## rhombohedral Ba2ZnCuAl6 [R-3m, #166]
r²SCAN+rVV10+SOC results
atomic volume: 23 Å³ per atom

## tetragonal Mg2Cd3ZnTe6 [P-4m2, #115]
PET-MAD-S 1.6 (machine-learned potential) results
atomic volume: 33 Å³ per atom

## cubic Zr3AlC [Pm-3m, #221]
OFR2 results
atomic volume: 18 Å³ per atom

## tetragonal Si7C [P-4m2, #115]
rMS-RPBEl results
atomic volume: 18 Å³ per atom